| Formula | Case | Method | Remark | Thermodynamically stable charge state for all Fermi levels in the gap of amorphous InGaZnO4 [e] |
|---|---|---|---|---|
| C on O's site with added H near the interface of amorphous SiO2 on amorphous InGaZnO4 (model 2) | 3.7 Å into the amorphous InGaZnO4 from interface 1 | HSE06 hybrid DFT | one site in one model; shallow levels aren't counted; the passivant doesn't stay bonded at the defect; includes a wider rearrangement of the stack; its depth differs with its charge | 7 |